Calculated properties

Within rev-vdW-DF2, GeSbScSe4 (space group R3m, #160) (under biaxial strain of +1.6% in the (0001) plane, other dimensions fixed) is found to have an energy relative to the unstrained structure of 4.003 meV atom⁻¹ and a ⟨σ_∥⟩ (tension positive) of 1.689 GPa.
strontium peroxide (space group C2/c, #15) (strained +2.25% in shear between [010] and [001]) was studied in HSE06 (remark: doubtful: the differences between the cells may be largely numerical noise or rounding), where its m_e* equals 0.91 m_0.
Au3Sn (space group Fm-3m) was studied in OFR2, where its heat of formation equals 0.00 eV/atom.
Cd2HfN4Zr (space group Imma, #74) (Imma ordering, 62% unlike pairs) was studied in TASK, where its DOS within ~0.4 eV of E_F equals 0.061 states/eV per atom.
zinc gallium selenide (space group Fd-3m, #227) (ε = -4.5% along [110], all other strain components zero) was studied in r²SCAN0, where its calculated band-gap energy equals 1.99 eV. In the lab, unstrained ZnGa2Se4 (phase not stated) shows a band gap of 2.2 eV (298 K, approximate).
Ta2Si3 (space group C2/m) (on the lattice of Ta2Al3) was studied in r²SCAN, where its DOS within ~0.2 eV of E_F equals 0.317 states/eV per atom.
OPdS2Sr (space group Cmcm, #63) (in the SrNiS2O lattice) was studied in r²SCAN+rVV10, where its DOS within ~0.2 eV of E_F equals 0.378 states/eV per atom.
CV2 (space group P-3m1, #164) (under biaxial strain of +2% in the (11-20) plane, other dimensions fixed) was studied in v2-sregTM, where its mean Fermi velocity ⟨v_F⟩ equals 2.161 10⁵ m/s.
Within LDA, GaInSTe (space group Cm, #8) (Cm ordering, 50% unlike pairs) (remark: doubtful) is found to have a directional harmonic mean hole mass ⟨1/m_h*⟩⁻¹ of 0.354 m_0.
Ba3Mn2O9Sc (space group P-3m1, #164) was studied in CHGNet 0.3.0 (machine-learned potential) (remark: not the ground state), where its elastic tensor component C44 equals 55.49 GPa, its ν_VRH equals 0.287, its longitudinal sound velocity v_l (polycrystalline) equals 5.725 km/s, its v_t (polycrystal) equals 3.129 km/s and its elastic Debye temperature θ_D equals 437.8 K.
Within r²SCANh, MgP2Pb (space group I-42d, #122) is found to have a calculated band-gap energy of 1.23 eV.
Within PBEsol+DMFT, BaMn2Si2 (space group I4/mmm, #139) is found to have a largest screened d-shell local moment in the paramagnetic phase of 2.126 μ_B and a largest equal-time local magnetic moment of any d shell of 2.732 μ_B.
Within r²SCAN, RbRhS2 (space group R3m, #160) is found to have a cell volume per atom of 21.2 Å^3/atom.
Cd5Pb2SeTe6 (space group R3m, #160) was studied in MACE-MPA-0 (machine-learned potential), where its heat of formation equals -0.36 eV/atom.
Within HSE06, Al2Ga3P4As (space group R3m) is found to have a calculated minimum direct band gap of 2.466 eV.
As2Au2BaPb (space group P-3m1, #164) was studied in AM05, where its DOS within ~0.2 eV of E_F equals 0.165 states/eV per atom.
NbNi2TiZn2 (space group P-3m1, #164) (+1.5% (0001) biaxial strain) was studied in PBEsol, where its cell volume per atom equals 13.4 Å^3/atom.
Within r²SCAN, BaCaAl4Se4Te4 (space group C222) is found to have a heat of formation of -1.21 eV/atom.
CaLaCd (space group I4mm) was studied in SevenNet-l3i5 (machine-learned potential) (remark: doubtful: it relaxed to a cell whose proportions differ from the given one's by over 8%), where its Voigt–Reuss–Hill shear modulus equals 12.85 GPa, its Young's modulus (Voigt–Reuss–Hill average) equals 33.83 GPa, its elastic tensor component C11 equals 40.38 GPa, its elastic tensor component C12 equals 27.97 GPa, its elastic tensor component C13 equals 25.61 GPa and its elastic tensor component C33 equals 38.16 GPa.
BiI6InNa2 (space group R3, #146) (-0.5% (0001) biaxial strain) was studied in PBEsol (remark: doubtful), where its m_e* equals 0.52 m_0.
IrTa9 (space group C2/m, #12) (uniaxial strain ∥ [010]: +2%) was studied in r²SCAN, where its unit-cell edge length a equals 13.79 Å, its cell length b equals 4.743 Å, its unit-cell edge length c equals 5.618 Å, its mass density equals 17.11 g/cm3, its mean distance to the closest neighbouring atom equals 2.787 Å and its shortest Ta nearest-neighbour distance equals 2.775 Å.
Within rVV10, C6H5IN2 (space group P-1, #2) is found to have a bulk elastic modulus of 9 GPa.
Br4Cl2RuTl2 (space group C2/m, #12) (-0.75% (010) biaxial strain) was studied in r²SCAN, where its maximum first-shell Ru–neighbour separation r_max equals 2.510 Å and its lattice strain Δd/d_0 of the (010) planes equals 0.795 %.
Within PBEsol, GeSe2Sn (space group P21/m, #11) (remark: doubtful: it includes the strain energy of another functional's geometry) is found to have a total-energy difference E − E(ordered P21/c) of 8.804 meV atom⁻¹.
Co3Ga2In2 (space group R-3m) (-0.75% biaxial strain in the (10-10) plane) was studied in r²SCAN, where its unit-cell edge length c equals 19.50 Å, its mass density equals 8.841 g/cm3, its mean distance to the closest neighbouring atom equals 2.428 Å, its shortest In nearest-neighbour distance equals 2.543 Å, its maximum first-shell In–neighbour separation r_max equals 3.202 Å and its lattice strain Δd/d_0 of the (10-10) planes equals 0.699 %.
Within r²SCAN, GaAl4As5 (space group I-4m2) (remark: doubtful) is found to have a m_e* of 0.33 m_0.
C2MnMo3Sn2 (space group P3m1, #156) was studied in PET-OMat-S (machine-learned potential), where its Voigt–Reuss–Hill shear modulus equals 49.08 GPa, its Young's modulus (Voigt–Reuss–Hill average) equals 128.7 GPa, its elastic tensor component C11 equals 197.1 GPa, its elastic tensor component C12 equals 82.63 GPa, its elastic tensor component C13 equals 77.38 GPa and its elastic tensor component C33 equals 160.9 GPa.
Within PBEsol+DMFT, Lu2Ni2O7 (space group Fd-3m, #227) is found to have a largest screened d-shell local moment in the paramagnetic phase of 0.032 μ_B and a largest equal-time local magnetic moment of any d shell of 1.202 μ_B.
Within rSCAN, Cu7Ge (space group Fm-3m, #225) (remark: doubtful) is found to have a DOS within ~0.2 eV of E_F of 0.266 states/eV per atom.
Within r²SCAN+D3(BJ), Pt3S3Se2Te (space group P3m1, #156) is found to have a DOS within ~0.2 eV of E_F of 0.143 states/eV per atom.
C4H4N6S2 (space group C2/c, #15) (under an applied pressure of 8 GPa) was studied in vdW-DF2, where its calculated band-gap energy equals 3.04 eV.
PbMn2S6 (space group P-31m) was studied in PBEsol+SOC (remark: not the ground state), where its DOS within ~0.2 eV of E_F equals 0.503 states/eV per atom, its maximum spin magnetic moment on a single atom equals 2.576 μ_B and its largest orbital moment magnitude on any atom equals 0.003 μ_B.